Simulation summary

At the LDA on r2SCAN+rVV10 geometries level, an unsupported 3-cation-layer ZrO2 (210) slab cleaved from the antipolar Pbca phase (10.1 x 5.3 x 5.1 Å reference cell for hkl, uncovered surfaces) (remark: not checked against measurements; it may have no barrier to the lower form; only metastable) shows a surface energy (mean of both faces) of 1.95 J/m2, an energy relative to the bulk monoclinic (P21/c) phase of 1530.5 meV per cation and a magnitude of the difference between its faces' vacuum levels of 0.23 eV.

According to one-shot HSE06 on r2SCAN+rVV10 orbitals and geometries, a slab model of the tetragonal HfO2 (001) surface (P42/nmc, free-standing, 6 cation layers) (indexed to lattice parameters 3.6, 3.6 and 5.2 Å, peroxo groups on both faces, from 2 added O per 25 Å² cell on each) (remark: not checked against measurements; it may have no barrier to the lower form; only metastable) has a surface energy (mean of both faces, relative to the crystal and free O2 at 0 K) of 2.04 J/m2, an energy relative to the bulk monoclinic (P21/c) phase and free O2 at 0 K of 695.9 meV per cation, an energy change from the bare film (per O added as a peroxide, taking up O2, negative if favorable) of 0.564 eV and a change in ionisation energy from the bare film (from the bulk band edge, mean of both faces) of 0.34 eV.

According to HSE06 on r2SCAN+rVV10 geometries, an unsupported (111) nanosheet comprising 3 cationic layers of m-Hf0.5Zr0.5O2 (P21/c) (alternating Hf/Zr atomic layers, clean surfaces) (remark: not checked against measurements) has a surface energy (mean of both faces) of 1.28 J/m2, an energy relative to the bulk monoclinic (P21/c) phase of 650.3 meV per cation and a magnitude of the difference between its faces' vacuum levels of 0.00 eV.